Q: What does PBEsol (partly with r²SCAN force constants) + T-matrix and Boltzmann transport give for Cr on C's site in 4H-SiC (P63mc) (4H polytype, quasi-cubic (k) C site, charge +1, 3 unpaired electrons, Cr relaxed off the site, like an interstitial beside a vacancy, no free-carrier scattering, 1e20 defects/cm³, 300 K, relaxation-time approximation) (remark: the same calculation in r2SCAN missed its lab check on dopants that give free carriers; the defect's scattering is probably a little low; leaves out scattering by the defect's spin or reorientation; from a small supercell, whose images affect the defect strongly)?
A: The phonon frequency (below which 50% of the heat is carried) is 2.3 THz and the phonon mean free path (below which 50% of the heat is carried) is 1400 nm.

Task: estimate the DFT-r2SCAN result for the (110) antiphase boundary in CdTe (F4̄3m, No. 216) (after sliding sideways from the ideal structure, under 2% compressive biaxial strain in the plane) (remark: not checked against measurements).
Answer: fault energy 1021 mJ/m²

Q: What does r²SCAN+rVV10 give for a gain peak (mostly the O-H stretch of hydrogen-bonded OH bonded to Si) in the infrared difference spectrum (after less before, reacting groups only, field normal to the surface, 20 cm-1 line width) of the step O-H* + Ru(EtCp)(dmpd) → O-Ru(EtCp)* + Hdmpd (dmpd = 2,4-dimethylpentadienyl) on OH-terminated α-cristobalite SiO₂(101) with 4.9 single Si-OH groups per nm² (1.6 nm² cell) (remark: not checked against measurements; the product may have lower forms)?
A: The infrared intensity gained (per cell, as that of one line of the same height) is 20 km/mol.

Q: What does rev-vdW-DF2 give for C₂H₄ overlayer on Rh(111) (1.01 nm² cell)?
A: The mean adsorption energy per adsorbate (negative if bound) (1.0 per nm²) is -1.26 eV, the mean adsorption energy per adsorbate (negative if bound) (2.0 per nm²) is -1.23 eV, the mean adsorption energy per adsorbate (negative if bound) (3.0 per nm²) is -1.20 eV, the mean adsorption energy per adsorbate (negative if bound) (4.0 per nm²) is -1.18 eV, the mean adsorption energy per adsorbate (negative if bound) (5.0 per nm²) is -1.13 eV and the mean adsorption energy per adsorbate (negative if bound) (6.0 per nm²) is -0.99 eV.

Task: estimate the DFT-HSE06 result for a vacancy of Si in beta-Si3N4 (P63/m) (charge -1, spin 1/2, about C1 symmetry, nucleus: N with 3 Si at 1.74 to 1.75 Å, 2.59 Å from the atom with the most spin).
Answer: isotropic ¹⁴N hyperfine coupling a 11.5 MHz, axial ¹⁴N hyperfine coupling b (A∥ = a + 2b) 5.26 MHz, quadrupole coupling eQVzz/h of ¹⁴N -1.93 MHz, field-gradient asymmetry η 0.19, net spin on the atom (in its Voronoi cell) 0.092 electrons and net s spin on the atom (in its PAW sphere) 0.005 electrons

Q: What does BEEF-vdW on rescaled rev-vdW-DF2 geometries give for migration of the B atom deeper into Al₃Ta at its Al-terminated (110) surface (1.4 B atoms/nm², from its most stable site up to 2.15 Å deep to that 2.15 to 5 Å deep) (remark: not checked against measurements)?
A: The overall barrier (without zero-point energy) is 2.65 eV.

Task: estimate the RPBE on rescaled rev-vdW-DF2 geometries result for the Sc-terminated ScSi(010) surface with one Sc atom at 4.8 Å depth replaced by C (axes c < a < b, C relaxes off the site) (remark: the same calculation in rev-vdW-DF2 missed its lab check on pure metals; run without spin, though it may be magnetic; metastable, as the impurity lies lower away from the site).
Answer: substitution energy (C taken from gaseous CH4 minus 2 H2, Sc returned to solid Sc) 6.16 eV

Task: estimate the HSE06 ΔSCF result for a C atom (bonded to 4 Si at 1.87 to 1.88 Å; 0.8 Å into the 4H-SiC from the interface) in a stack of SiO2 on 4H-SiC(11-20) (remark: atoms' shifts narrowly missed their lab check; one small model of the interface).
Answer: core-level C 1s binding-energy shift (relative to the mean line inside the 4H-SiC) 0.11 eV